Calculated properties

According to HSE06 + a hydrogenic model with r2SCAN's band mass, interstitial Si in wurtzite InN in P63mc (remark: an unsure finite-size correction; a lower state may be missing; this method missed its lab check) has a (0/1+) defect level above the top of the valence band of 0.68 eV and a donor ionization energy (0/1+) of 0.00 eV.
According to r²SCAN, a vacancy of O in α-quartz SiO2 in P3221 (net spin 0 μB at charge +2 and 1 μB at charge +1) (remark: one charge is never the lowest (negative U); this method missed its lab check) has a (1+/2+) defect level above the top of the valence band of 2.34 eV and a (1+/2+) defect level below the bottom of the conduction band of 4.27 eV.
At the HSE06 level, a vacancy on the Sn site of free-standing puckered single-layer SnS (remark: one charge is never the lowest in HSE06 (negative U); such values missed their lab check) shows a (0/1+) defect level above the top of the valence band of 0.13 eV, a donor ionization energy (0/1+) of 2.11 eV, an ε(+1/0) − E_vac of -5.08 eV, an acceptor ionization energy (1-/0) of 1.37 eV, a (1-/0) defect level below the bottom of the conduction band of 0.86 eV and an ε(0/-1) − E_vac of -3.84 eV.
At the G₀W₀@r2SCAN + r2SCAN relaxation energies level, arsenic substituting for silicon (As_Si) in Si2ON2 (disilicon dinitride oxide) in Cmc21 (remark: an unsure finite-size correction; the host's gap may be too narrow; not converged with the cell's size; not checked against measurements) shows a (3-/1-) defect level above the top of the valence band of 6.28 eV.
At the HSE06 level, barium substituting for magnesium (Ba_Mg) in normal spinel magnesium aluminium oxide (remark: a charge may not be stable; the host's gap may be too narrow) shows a (0/1+) defect level above the top of the valence band of 0.78 eV and a donor ionization energy (0/1+) of 6.40 eV.
According to r²SCAN, interstitial N in monoclinic HfO2 in P21/c (net spin 0 μB at charge +1 and 1 μB at charge 0, in a metastable form at charge 0) (remark: this method missed its lab check) has a (0/1+) defect level above the top of the valence band of 1.88 eV and a donor ionization energy (0/1+) of 2.70 eV.
At the HSE06 level, a nitrogen–vacancy defect pair (N_O–V_O) in InGaZnO4 (indium gallium zinc oxide) in P2/m (ordered-cation model, O site with local environment Ga×2, Zn×2, mean 1.99 Å, and O site with local environment Ga×2, Zn×2, mean 2.03 Å, N↑ − N↓ equivalent to 1 μB at q = 0 and 0 μB at q = -1) (remark: one charge is never the lowest (negative U)) shows an acceptor ionization energy (1-/0) of 2.79 eV and a (1-/0) defect level below the bottom of the conduction band of 0.23 eV.
At the HSE06 level, Pt on In's site in zinc-blende InP in F-43m (remark: spin-orbit coupling matters here, and is left out; less sure for a partly filled d or f shell; a charge may not be stable) shows a (2-/1-) defect level above the top of the valence band of 1.32 eV and a (2-/1-) defect level below the bottom of the conduction band of 0.10 eV.
According to DD-r2SCAN, hafnium substituting for aluminum (Hf_Al) in alpha-aluminum(III) oxide in R-3c (total magnetic moment 0 μB for q = +1 and 1 μB for q = 0) has a (0/1+) defect level above the top of the valence band of 7.79 eV and a donor ionization energy (0/1+) of 2.36 eV.
According to DD-RSH-CAM, sulfur substituting for oxygen (S_O) in LiNbO3-type lithium metatantalate has a (2+/4+) defect level above the top of the valence band of 3.16 eV, a (2+/4+) defect level below the bottom of the conduction band of 3.46 eV, a (0/2+) defect level above the top of the valence band of 3.49 eV and a (0/2+) defect level below the bottom of the conduction band of 3.13 eV.
According to DD-RSH-CAM, Er on La's site in hexagonal La2O3 in P-3m1 (remark: r2SCAN misplaces the host's 4f levels; the host's gap may be too wide; the carriers may be the host's own) has an acceptor ionization energy (1-/0) of 5.66 eV and a (1-/0) defect level below the bottom of the conduction band of 0.62 eV.
According to r²SCAN, a silicon–hydrogen defect pair (Si_Ga–H_i) in α-gallium mononitride (lowest-energy structure taken separately for each charge) (remark: the pair may not be bound; not checked against measurements) has a (0/2+) defect level above the top of the valence band of 1.73 eV, a shift per unit pressure of the (+2/0) defect level measured from the valence band edge, E_T − E_V of -18 meV/GPa and a pressure dependence of the (+2/0) level depth below E_C, d(E_C − E_T)/dP of 53 meV/GPa.